DFT results

* MoI2 adsorbed on Mo(110) precovered with 10.7 N per nm², 1.12 nm² cell: r2SCAN+rVV10//rev-vdW-DF2 (remark: the same calculation in rev-vdW-DF2 missed its lab check on clean surfaces; the surface itself rearranges; the layer has a lower arrangement that the search missed) formation energy (against Mo(s), HI(g) and H2(g)) -3.46 eV
* α-quartz silicon(IV) oxide, B–vacancy defect pair (B_{Si}–V_{O}), charge +1, atom: O with 1 B at 1.35 Å and 1 Si at 1.60 Å, 1.4 Å from the defect: DFT (r2SCAN) Bader charge of O (ground state) -1.61 e, change in the Bader charge of O (from the perfect crystal) 0.01 e
* amorphous InGaZnO4 of low density (4.75 g/cm³), Zn atom (neighbours O at 1.89, 1.94, 1.96 and 2.07 Å; nearest metal In at 3.05 Å; 4.71 Å from the defect) at an O vacancy (charge +1; the missing O was bonded to 2 In and 1 Ga; nearest metals Ga at 1.8 Å, In at 2.1 Å, Zn at 3.3 Å, In at 3.5 Å and In at 3.7 Å): DFT (r2SCAN) (remark: a learned potential made the glass; this form is never the stable one in HSE06) net s spin on the atom (in its PAW sphere) 0.003 electrons, net p spin on the atom (in its PAW sphere) 0.002 electrons, net d spin on the atom (in its PAW sphere) 0.002 electrons
* NiCp(NO) adsorbed on Ni-terminated δ-Ni2Si(100) (axes b < a < c): rev-vdW-DF2 Ni-N bond length within the adsorbate 1.84 Å, N-O bond length within the adsorbate 1.20 Å
* CH3C(CH)O on Si-terminated NiSi2(111): optB88-vdW//rev-vdW-DF2 (remark: the same calculation in rev-vdW-DF2 missed its lab check) formation energy (against CH4(g), H2O(g) and H2(g)) 2.16 eV
* gas-phase dissociation GaCl3(AsH3)⁺ (in loosely held pieces) → GaCl3 + AsH3⁺: ωB97M-V//ωB97X-D3(BJ) (remark: not checked against measurements; DFT may falsely share the charge between the ion's pieces) dissociation energy at 0 K 0.63 eV
* HfN in Fm-3m, interstitial Ta: DFT (r2SCAN) Bader charge of Ta 0.66 e, magnetic moment of Ta 0.0 μB, relaxation volume 29.2 Å³, shortest Ta-N distance 2.04 Å, shortest Ta-Hf distance 2.30 Å
* LaAuSb2 in P4/nmm, r2SCAN structure: r2SCAN+SOC (remark: without dispersion, so weakly bound layers or chains may lie too far apart) mean Fermi velocity 9.73 ×10⁵ m/s
* gas-phase ion-pair formation e⁻ + SeCl(NHMe) → SeCl⁻ + NHMe⁺ (rearranged) + e⁻: r2SCAN-D4//ωB97X-D3(BJ) (remark: not checked against measurements) thermochemical threshold energy at 0 K 6.22 eV
* HfO2 (amorphous, bare surface), reaction Hf(NMe2)4 → Hf(NMe2)3* + NMe2* (dissociative adsorption), cell area 1.19 nm²: r2SCAN+rVV10 (remark: one patch of a glass that a learned potential made; the saddle covers only a later part of the step; the saddle may be that of another motion) Hf-O distance at the transition state (a bond that the reaction forms) 1.99 Å, N-Hf distance at the transition state (a bond that the reaction forms) 2.11 Å, Hf-N distance at the transition state (a bond that the reaction breaks) 3.40 Å
* bixbyite diindium trioxide in Ia-3, No. 206, O–O defect pair (O_{i}–O_{i}), defect charge 0, C1 point symmetry: DFT (r2SCAN) bond length O-O (the shortest at the defect) 1.486 Å, bond length O-O (the 2nd shortest at the defect) 1.488 Å, net spin moment 0 μB
* reaction RuCp2* + O* → Ru(cyclo[CCHCHCHCH])(Cp)* + OH* on Ru(0001) precovered with 5.0 O per nm², supercell area of 1.59 nm²: optB88-vdW//rev-vdW-DF2 (remark: the same calculation in rev-vdW-DF2 missed its lab check on clean surfaces' barriers; the clean surface was searched harder than the layer; only an estimate, as no saddle converged; the clean surface's cell may differ in width) energy of the transition state less that on the clean surface, both relative to the gas 0.70 eV
* single gas-phase pair of neutral He and Ru atoms, lowest state found, impact parameter b = 0, vs. E_cm: scalar-relativistic r2SCAN (remark: not checked against measurements) distance of closest approach (at 1000 eV) 0.2678 Å, distance of closest approach (at 3000 eV) 0.1505 Å
* single gas-phase pair of neutral P and I atoms, lowest state found, V(r)/(Z_1Z_2e²/4πε_0r): scalar-relativistic r2SCAN (remark: not checked against measurements) screening function (2 Å apart) -0.000176, screening function (2.2 Å apart) -0.000456
* gas-phase reaction Mo(N(CH3)2)4 → MoH(N(CH3)2)3 + CH3NCH2: RPBE//PBE0-D3(BJ) (remark: not checked against measurements; a ground state's spin is unsure) reaction enthalpy at 298 K 129.0 kJ/mol
* a free-standing (010) film of 6 cation layers cut from antipolar orthorhombic (Pbca) Hf0.5Zr0.5O2, indexed on a 10.0 × 5.2 × 5.1 Å cell, Hf and Zr in alternate planes, in-plane lattice relaxed, with areas as cut, bare: r2SCAN on r2SCAN+rVV10 geometries (remark: not checked against measurements) surface energy (mean of both faces) 1.80 J/m2, energy relative to the bulk monoclinic (P21/c) phase 515.3 meV per cation, energy of the crystal that it was cut from relative to the bulk monoclinic (P21/c) phase 40.9 meV per cation, magnitude of the difference between its faces' vacuum levels 0.84 eV